First-principles data

film of cubic InAs(110) on orthorhombic Ca2Ge(011)
functional: r2SCAN+rVV10
ideal work of separation: 1.20 J m-2
minimum distance across the interface d_min: 2.74 Å
interface dipole Δ: 1.86 eV

rhombohedral TlBiS2(0001) on top of α-BaCu2S2(101)
functional: r2SCAN+rVV10 with HSE06 band edges
band offset VBM(TlBiS2) − VBM(BaCu2S2): -0.419 eV
band offset CBM(TlBiS2) − CBM(BaCu2S2): -2.05 eV